{"formula": "ErPN2", "sg": "P21/m", "xc": "r2SCAN meta-GGA", "average partial charge on erbium by Bader partitioning [e]": 2.10, "average partial charge on phosphorus by Bader partitioning [e]": 1.99, "average partial charge on nitrogen by Bader partitioning [e]": -2.05}